Computed values

r2SCAN+rVV10 predicts that a free-standing (010) film of 5 cation layers cut from antipolar orthorhombic (Pbca) ZrO2 (indexed on a 10.1 × 5.3 × 5.1 Å cell, bare) (remark: not checked against measurements) has an average bond length d_avg of surface O coordinated to 2 metal atoms of 1.96 angstrom, an average net atomic charge (Bader) of surface oxygen with 2 cation neighbors of -1.21 e, an average bond length d_avg of surface O coordinated to 3 metal atoms of 2.10 angstrom, an average net atomic charge (Bader) of surface oxygen with 3 cation neighbors of -1.33 e, an average bond length d_avg of surface O coordinated to 4 metal atoms of 2.27 angstrom and an average net atomic charge (Bader) of surface oxygen with 4 cation neighbors of -1.38 e. PBE0-D3(BJ)//ωB97X-D3(BJ) predicts that the reaction SiH(OH)(g) → Si(OH)(g) + H(g) (remark: not checked against measurements) has a BDE(0 K) of 2.97 eV. r2SCAN+rVV10 gives the band of the antisymmetric N-H stretch of NH2 bonded to Si (4 modes per cell) at the reacting site before the step N-H* + HfCl4 → N-HfCl3* + HCl on silicon (100)-(2×1) surface with one NH2 group and one hydrogen atom per dimer and the groups lined up on one side of the row (supercell cross-section 1.2 nm²) an average length of the bonds undergoing the stretching vibration of 1.013 angstrom and a bond-parallel Cartesian force constant k∥ between the two bonded atoms of 41.3 eV/Å². ωB97M-V//ωB97X-D3(BJ) gives gaseous dmbd (name: 2,3-dimethyl-1,3-butadiene) a C 2p contribution to the orbital from which the electron is removed in vertical ionisation of 96 % and a r_rms of the orbital vacated on vertical ionisation of 2.0 angstrom. rev-vdW-DF2 gives the reaction Al(N(CH3)2)2(iPr-amd)* → Al(N(CH3)2)(iPr-amd)* + N(CH3)2* on Al/Ni-terminated NiAl(110) (iPr-amd: N,N'-diisopropylacetamidinate) (remark: this method missed its lab check) an energy barrier for the surface reaction from the adsorbed initial state of 0.31 eV and an ETS − E(gas-phase reactant) of -1.68 eV. r2SCAN gives an O atom (bonded to 2 Ga and 1 Zn; 3.23 Å from the defect) at an O vacancy (charge +2; the missing O was bonded to 1 Ga and 3 Zn; nearest metals Zn at 2.2 Å, Zn at 2.4 Å, Ga at 2.4 Å, Zn at 2.6 Å and Ga at 3.1 Å) in non-crystalline In–Ga–Zn oxide with [In]:[Ga]:[Zn] = 1:1:4 (remark: not checked against measurements; a learned potential made the glass; without the cell's charged background, about 0.2 eV higher per unit of positive charge; with the core hole its sign may differ) an O 1s binding energy shift without final-state effects, relative to the O average in the defect-free film of 0.09 eV and an initial-state contribution to the O 1s binding energy shift, referenced to the same atom with no defect present of 0.14 eV. HSE06 predicts that an oxygen vacancy in a stack of (010)-oriented monoclinic HfO2 between two Mo(110) electrodes (in m-HfO2, 4.4 Å from the outermost atomic plane of the electrode at interface 1, coordinated by 3 Hf, 9.4×10¹³ cm⁻²) (remark: one site in one model) has an electron transfer to the electrode from the defect (QTAIM/Bader), number of electrons of 0.61 and a shortest Hf-Hf distance across the vacancy of 3.60 angstrom. PBEsol on rescaled r2SCAN geometries gives an extra N atom in amorphous Ta36Si14N50 (mean over cells, without zero-point energy) (remark: not checked against measurements; the glass itself settled at a site, which makes this unsure; a cell of the glass isn't fully settled; a learned potential made the glass) a solution energy E_sol at the lowest-energy site (per atom, referenced to N2 gas) of -1.68 eV. HSE06 on r2SCAN+rVV10 geometries predicts that 2D SnSe (monolayer, SnS prototype) (εxx = εyy = -2%, uniform P → −P switching in a fixed cell) (remark: not checked against measurements; not at this method's own saddle) has an E_barrier (polarization switching) of 33.16 meV per 4-atom cell. r2SCAN with half a core hole gives an O atom (neighbours Zn at 1.90 Å (which has 4 O), Zn at 2.05 Å (4 O), In at 2.14 Å (6 O); 2.98 Å from the defect) at an O vacancy (charge +2; the missing O was bonded to 1 In, 1 Ga and 1 Zn; nearest metals Zn at 2.3 Å, Ga at 2.7 Å, In at 3.0 Å, In at 3.1 Å and Ga at 3.4 Å) in non-crystalline In–Ga–Zn oxide with [In]:[Ga]:[Zn] = 2:1:2 (spectrum broadened by 1 eV, photon energies calibrated using the experimental ZnO peak) (remark: such values missed their lab check; a learned potential made the glass) an E_onset (O K-edge, σ = 0.25 Mb) of 531.18 eV, an intensity-weighted mean energy of the O K-edge absorption (528–548 eV) of 538.17 eV, an O K-edge XANES peak energy (peak 1 of 3) of 534.9 eV, a hν at the 2nd of 3 O K-edge absorption maxima of 537.1 eV and an energy of the 3rd of 3 peaks in the O K-edge XAS spectrum of 542.3 eV. ωB97M-V//ωB97X-D3(BJ) gives the gas-phase dissociative ionization e⁻ + Si(OH)3(OEt) → Si(OH)3⁺ + OEt + 2 e⁻ (remark: not checked against measurements; a structure keeps a stray imaginary mode) a thermodynamic threshold energy at 0 K of 11.90 eV. detailed balance with unit sticking on rev-vdW-DF2 gives SiF2I2 adsorbed on Ru/Si-terminated CsCl-type RuSi(110) (remark: this method missed its lab check on binding energies; an adsorbed state has a lower form, perhaps behind a barrier) a log10 of the rate constant for desorption in s⁻¹ at 200 °C of 8.3, a log10 of the rate constant for desorption in s⁻¹ at 300 °C of 9.8 and a log10 of the rate constant for desorption in s⁻¹ at 400 °C of 10.7. HSE06 predicts that C on Al's site in zinc-blende AlP (F-43m) (remark: a lower state may be missing; a charge may not be stable; a further charge may be stable; this method missed its lab check) has a minimum stable charge state of -1 e. LAK predicts that C15 HfW2 (Fd-3m) (r²SCAN geometry) has a ballistic conductance per unit area across the (001) plane of 0.419 ×10¹⁵ S/m², a ballistic conductance per unit area across the (110) plane of 0.430 ×10¹⁵ S/m² and a ballistic conductance per unit area across the (111) plane of 0.432 ×10¹⁵ S/m². scalar-relativistic LDA gives a single gas-phase pair of neutral Hf and Re atoms (lowest-energy state found, with respect to the isolated atoms) (remark: not checked against measurements; lacks spin-orbit coupling, which matters here) a pair interaction energy at an interatomic distance of 1.8 Å of -2.714 eV and a pair interaction energy at an interatomic distance of 2 Å of -5.251 eV. r2SCAN+rVV10 predicts that the etch step *ReBr + *Br → ReBr2(g) (the Re is an adatom, and takes Br from the terrace) on Re(0001) whose terrace holds 1.0 Br atoms per nm² (1.05 nm^2 surface supercell) has a zero-point correction to the activation barrier of -0.01 eV. r2SCAN with semicore states gives an O atom (bonded to 2 Ga and 1 Zn at 1.80 to 1.96 Å) in amorphous gallium zinc oxide with an atomic Ga:Zn ratio of 1:5 (non-defective cell, melt-quench realization 1) (remark: such values missed their lab check; a learned potential made the glass) a C_Q(¹⁷O) of 5.37 MHz. r2SCAN-D4/SMD//B3LYP-D4 gives the aqueous cleavage of the Si-O bond of SiH-O at a corner of the cage Si4O6, whose other corners bear H (a cluster model of hydrogen silsesquioxane) by OH⁻ (plus 3 explicit H2O, etchant conc. 1 M, proceeding associatively) (remark: this method missed its lab check; no saddle was found, so a constrained structure stands in for it) a Gibbs energy of activation Δ‡G for TS1 measured from the isolated reactants (formation of the Si-O bond, 25 °C) of 40.2 kJ mol⁻¹. r2SCAN+rVV10 predicts that the reaction O-Sn(NMe2)3* + NH3 → O-Sn(NH2)(NMe2)2* + HNMe2 (co-reactant's ligand exchange; following O-H* + Sn(NMe2)4 → O-Sn(NMe2)3* + HNMe2; the grafted Sn is bonded to one O of the surface) on α-cristobalite SiO2(101) with 4.9 single silanols per nm² (1.63 nm² cell) (remark: this method missed its lab check on barriers) has a ΔE‡ (from the adsorbed state) of 0.36 eV, an ETS relative to separated reactants of -0.39 eV, a reverse barrier from the adsorbed products of 0.53 eV and an overall energy barrier including desorption (largest rise from any state to a later one) of 0.93 eV. r2SCAN on r2SCAN+rVV10 geometries gives a C atom (bonded to 2 H, C and In, and to Zn of the surface) of intact adsorbed InEt3 on clean amorphous InGaZnO4 (adsorbate coverage of 0.86 per nm²) (remark: one small patch, and a learned potential made the glass; at best metastable, as a reacted form is lower) a ground-state Bader charge of C of -0.36 e, a q_Bader(C) with the core hole (hole charge included) of -1.20 e and a number of electrons gained by the adsorbate on core-hole formation from Bader analysis, which overestimates the charge transfer of 0.21. transition-state theory with Eckart tunneling on PBE0-D3(BJ)//ωB97X-D3(BJ) predicts that the protolytic elimination of HCl from SiHCl3 + CH3CH(CH3)OH to form SiHCl2OCH(CH3)2 in the gas phase (remark: the same calculation in ωB97M-V missed its lab check on rates) has a log10 of the high-pressure-limit rate constant (cm³ molecule⁻¹ s⁻¹) at 100 °C of -20.8, a log10 of the high-pressure-limit rate constant (cm³ molecule⁻¹ s⁻¹) at 200 °C of -19.7, a log10 of the high-pressure-limit rate constant (cm³ molecule⁻¹ s⁻¹) at 300 °C of -18.9 and a log10 of the high-pressure-limit rate constant (cm³ molecule⁻¹ s⁻¹) at 400 °C of -18.4. scalar-relativistic CCSD(T) gives a single gas-phase pair of neutral Ar and W atoms (classical trajectories on the repulsive branch of the lowest potential curve found, at the stated c.m. energy) (remark: not checked against measurements) a momentum transfer cross-section σmt at a collision energy of 100 eV of 4.30 Å², a momentum transfer cross-section σmt at a collision energy of 300 eV of 2.63 Å², a momentum transfer cross-section σmt at a collision energy of 1000 eV of 1.41 Å² and a momentum transfer cross-section σmt at a collision energy of 3000 eV of 0.725 Å². optB88-vdW//r2SCAN+rVV10 gives the reaction HfCl4 → HfCl3* + Cl* on hydroxylated wurtzite ZnO(0001), with 5.6 bridging OH per nm² (1.08 nm² cell) (remark: r2SCAN+rVV10 missed its lab check on barriers; includes a rearrangement of the surface; the polar slab has an unscreened field) a barrier height measured from the adsorbed state of 0.47 eV. r2SCAN gives an O atom (bonded to 2 In and 2 Zn; to 2 In and 1 Zn without the defect; 3.65 Å from the defect) at an O vacancy holding one H (charge -1; as H on metal; the missing O was bonded to 4 In; nearest metals Ga at 1.7 Å, In at 1.7 Å, In at 1.8 Å, In at 3.2 Å and Zn at 3.6 Å) in amorphous In-Ga-Zn oxide (In:Ga:Zn = 4:1:1) (remark: not checked against measurements; a learned potential made the glass; it may ionize in a larger cell; metals trap two of the electrons, and in HSE06 such forms are almost never as stable as charge +1; without the cell's charged background, about 0.2 eV higher per unit of positive charge; with the core hole its sign may differ) an O 1s binding energy shift without final-state effects, relative to the O average in the defect-free film of -0.01 eV and an initial-state contribution to the O 1s binding energy shift, referenced to the same atom with no defect present of 0.31 eV.